Ca2GaSnN3 in P-1, No. 2 by r2SCAN → cell volume per atom 14.8 Å³/atom